Simulation summary

Task: estimate the r²SCAN+rVV10 result for a single Si adatom on Si(111), with one H on each top Si atom.
Answer: closest H separation at the diffusion saddle point (lowest-barrier hop) 2.20 Å, Δz from the clean surface's topmost atom, at the saddle point of the hop with the lowest activation energy 0.06 Å and abs(μ<sub>spin</sub>) on the adatom (Hirshfeld, easiest-hop saddle) 0.00 μ_B

Q: What does r²SCAN+rVV10 give for a single Cu adatom on Ge(100)-(2×1), with one H on each dimer atom (remark: the adatom is metastable, as it's lower once it enters or rearranges the surface)?
A: The distance to the closest H atom at the energetically most favorable site is 1.65 Å, the perpendicular height over the clean surface's highest atom, in the most favorable site is -1.87 Å, the Bader charge at the lowest-energy site is 0.25 e and the Hirshfeld spin moment (absolute value) of the adsorbed atom at its global-minimum adsorption site is 0.09 μ_B.